r2SCAN with semicore states run on amorphous Ga-Zn oxide (Ga:Zn = 1:2), O atom (bonded to 1 Ga and 3 Zn at 1.86 to 2.16 Å) (the higher in coupling of 2 such), defect-free, quenched sample 4 (remark: such values missed their lab check; a learned potential made the glass) finished: ¹⁷O quadrupolar coupling constant C_Q = 3.19 MHz
LAK on r2SCAN geometries run on non-crystalline In-Ga oxide of metal composition In:Ga = 1:1, O atom (bonded to 2 In and 1 Ga; 3.56 Å from the defect) at an O vacancy (charge +2; the missing O was bonded to 4 In; nearest metals In at 2.1 Å, In at 2.2 Å, In at 2.2 Å, In at 2.2 Å and Ga at 3.4 Å) (remark: such values missed their lab check; a learned potential made the glass) finished: ¹⁷O quadrupolar coupling constant C_Q = 5.81 MHz
HSE06 on r2SCAN geometries run on amorphous InGaZnO_x (In/Ga/Zn molar ratio 1/4/1), O atom (bonded to 2 In and 2 Ga; 2.69 Å from the defect) at an O vacancy (charge 0; the missing O was bonded to 2 Ga and 1 Zn; nearest metals Ga at 1.6 Å, Zn at 1.7 Å, Ga at 2.2 Å, Ga at 2.6 Å and In at 3.3 Å) (remark: such values missed their lab check; a learned potential made the glass) finished: ¹⁷O quadrupolar coupling constant C_Q = 2.67 MHz
LAK on r2SCAN geometries run on amorphous InGaZnO_x (In/Ga/Zn molar ratio 1/2/1), O atom (bonded to 1 In, 1 Ga and 2 Zn at 1.96 to 2.11 Å), pristine structure from quench run 8 (remark: such values missed their lab check; a learned potential made the glass) finished: ¹⁷O quadrupolar coupling constant C_Q = -1.00 MHz